Calculated properties

Task: estimate the r2SCAN+rVV10 result for Sc₂Ni₅Cu₅ (#47).
Answer: density of states within about 0.4 eV of the Fermi level 0.684 states/eV per atom

Q: What does LDA give for a film with its surfaces parallel to the (100) planes of MnAl (thickness: approx. 8 Å, indexing: ordered cell, substitution: Sn for outermost Al)?
A: The work function is 4.46 eV.

Task: estimate the r2SCAN+D3(BJ) result for the (100) face of BeAg₂SnS₄ (#82) (5.6 Å thick film).
Answer: ionization potential 5.79 eV

Task: estimate the r2SCAN result for the (010) surface of K2HSBr (P21/m) (9.6 Å film).
Answer: ionization potential 5.04 eV

Task: estimate the MACE-MPA-0 (machine-learned potential) result for Y₄CN (#74).
Answer: lowest optical phonon at the zone centre (negative if imaginary) 109.0 cm⁻¹

Q: What does r2SCAN+SOC give for a neutral Rh vacancy defect in Rh₃Sn₇ (#229) (40-atom simulation cell, Sn-rich chemical potentials) (remark: doubtful: it includes the strain energy of another functional's geometry)?
A: The defect formation energy is 1.38 eV.

Task: estimate the LDA result for the (100) surface of TiCo2NiSi2 (Pmn21) (5.4 Å film).
Answer: density of states within about 0.2 eV of the Fermi level 0.789 states/eV per atom

Task: estimate the PBEsol result for the (112̄0) face of ordered Ta₀.₅Nb₀.₅C (#160) (9.3 Å thick film).
Answer: density of states within about 0.2 eV of the Fermi level 0.346 states/eV per atom

Task: estimate the r2SCAN result for Pb substituting for Mg in antiperovskite MgCo3C (Pm-3m) (1 in 8) (remark: doubtful).
Answer: density of states within about 0.4 eV of the Fermi level 0.795 states/eV per atom and net spin moment of the cell 22.8 μB

Q: What does r2SCAN give for NaBaNb2O6 (P4/mmm)?
A: The lattice constant a is 5.693 Å and the lattice constant c is 4.038 Å.

Q: What does r2SCAN give for the (001) face of Y₂Pt (#62) (4.4 Å thick film)?
A: The surface energy is 0.80 J/m².

Q: What does N12-SX give for a 2D sheet of ordered W₀.₅Mo₀.₅S₀.₅Se₁.₅ (remark: doubtful)?
A: The electron affinity is 3.52 eV.

Task: estimate the HSE06 result for a neutral O interstitial in InGa₃Al₃Sb₇ (#1) (vs. pure elements, 28 atoms/cell) (remark: doubtful: it includes the strain energy of another functional's geometry).
Answer: defect formation energy -2.04 eV

Task: estimate the HSE06 result for Nb5Cr (Cmmm).
Answer: density of states within about 0.4 eV of the Fermi level 1.015 states/eV per atom

Task: estimate the HSE06 result for Mg2Zn3S4O (C2).
Answer: computed band gap 3.31 eV

Task: estimate the SOGGA result for the (112̄0) face of CoCuSn₄ (#166) (6.6 Å thick film) (remark: doubtful: it includes the strain energy of another functional's geometry).
Answer: surface energy 0.92 J/m²

Task: estimate the PET-OMAD-S (machine-learned potential) result for Li₂BaAs₂ (#139).
Answer: volume 21.4 Å³ per atom

Task: estimate the r2SCAN+rVV10 result for Ba3Ti2MoO9 (P-3m1).
Answer: density of states within about 0.4 eV of the Fermi level 0.283 states/eV per atom

Q: What does MACE-MPA-0 (machine-learned potential) give for Ca2Al3GaB4O14 (R3)?
A: The transverse speed of sound in a polycrystal is 3.827 km/s and the elastic Debye temperature is 535.3 K.

Q: What does HSE06 give for a neutral Zr vacancy defect in Zr₂C (#164) (27-atom supercell)?
A: The density of states within about 0.4 eV of the Fermi level is 0.530 states/eV per atom.

Q: What does PBEsol give for the (11-20) surface of Y4Ag2InGa (R-3m) (5.1 Å film)?
A: The work function is 3.52 eV.

Task: estimate the r2SCAN result for the (100) face of YbAg₂Si₂ (#139) (6.2 Å thick film).
Answer: mean distance to the nearest neighbour 2.543 Å, distance between the film's outermost nuclei 4.422 Å and shortest distance between two atoms 2.247 Å

Task: estimate the BLYP result for the (001) face of RhGa₄ (#114) (9.7 Å thick film) (remark: doubtful: it includes the strain energy of another functional's geometry).
Answer: surface energy 0.34 J/m²

Q: What does PBEsol give for Ru₃Rh₄Co₇ (#156)?
A: The energy of formation is 0.09 eV per atom.